DFT results

* magnesium impurity at the Σ5 (310)[001] symmetric tilt boundary in fcc iridium, 1.07 solute atoms/nm²: RPBE (remark: the same calculation in r2SCAN missed its lab check) segregation energy from its most stable site in bulk Ir (negative if bound) (most stable site) -0.67 eV
* P diffusion along the coincident-site Ir(111)/SiO2(0001) heterointerface (O-terminated α-quartz SiO2), commensurate 13:4 interface supercell, rotated 13.9°, SiO2 strained -0.4%/-0.4%: PBEsol (remark: the same calculation in r2SCAN missed its lab check; an idealized interface; metastable, as the host can rebuild around the defect) segregation energy from its most stable site in bulk Ir (negative if bound) -3.46 eV